{"compound": "2-atom Ag nanocluster on the (101) face of α-cristobalite SiO2 carrying 2.4 Me3SiO groups/nm² and 2.4 OH groups/nm²", "system": "most stable flat-lying geometry", "method": "r2SCAN+rVV10", "remark": "may include a change of the surface itself; an atom lies within the surface; the flat form isn't level", "minimum Ag-Ag interatomic distance in the cluster [Å]": 2.54, "shortest interatomic distance to H in the surface [Å]": 2.27, "net Bader charge of the cluster [e]": 0.10, "net Hirshfeld spin moment of the cluster [μB]": 0.0, "cluster–substrate binding energy excluding the relaxation of the detached cluster (positive = bound) [eV]": 1.08}